{"compound": "SiBi3O7", "space_group": "C222_1", "method": "MACE-MPA-0 (machine-learned potential)", "energy of formation [eV/atom]": -1.6}
{"compound": "IrSeBr", "space_group": "Pmmn", "method": "rVV10", "energy of formation [eV/atom]": -0.3}